DFT results

According to r²SCAN + SOC, CaAg<sub>2</sub>SiTe<sub>4</sub> (#121) has an undoped Seebeck coefficient at 900 K of 234 uV/K.